First-principles data

Calculations on LiCuIn2Te4 (I-4) with PBE (remark: doubtful: it includes the strain energy of another functional's geometry) yield an excess enthalpy over a mechanical mixture of I4̄2d CuInTe₂ and I4̄2d LiInTe₂ of 4.132 meV atom⁻¹.